Simulation summary

r²SCAN molecular dynamics run on initially adsorbate-free Cu(111) slab with I added at an areal density of 4.6 nm⁻², recoil ejection of CuI from the surface, kick along the outward normal to the group CuI as a whole with ligands that it shared with its neighbours, which has 9 Cu-Cu and 2 I-Cu bonds to the surface and whose Cu lies 2.22 Å below the highest atom, 0.66 nm² cell at 0 K, one trajectory after a recoil of 6.109 eV finished: spin magnetic moment within the atom-centered spheres of the CuI at 190.18 fs into the trajectory = 0.00 μ_B, spin magnetic moment within the atom-centered spheres of the CuI at 226.05 fs into the trajectory = 0.00 μ_B, spin magnetic moment within the atom-centered spheres of the CuI at 261.74 fs into the trajectory = 0.00 μ_B, spin magnetic moment within the atom-centered spheres of the CuI at 309.57 fs into the trajectory = 0.00 μ_B, spin magnetic moment within the atom-centered spheres of the CuI at 363.38 fs into the trajectory = 0.00 μ_B, spin magnetic moment within the atom-centered spheres of the CuI at 429.15 fs into the trajectory = 0.00 μ_B